Calculated properties

crystal  symmetry  system  method  result
GaAlB2N4  No. 8  -0.8% biaxial strain in the (100) plane  r²SCAN  longest center-to-vertex distance in the N coordination polyhedron 1.898 Å; strain component in the direction normal to (100) 0.369 %
magnesium carbodiimide  No. 62  at 6 GPa  r²SCAN  longest center-to-vertex distance in the N coordination polyhedron 1.227 Å; relative volume change -5.629 %
B2NP  No. 31  -  r²SCAN  longest center-to-vertex distance in the N coordination polyhedron 1.722 Å
Al2NP  No. 31  +1% biaxial strain in the (001) plane  r²SCAN  longest center-to-vertex distance in the N coordination polyhedron 2.035 Å; strain component in the direction normal to (001) -0.555 %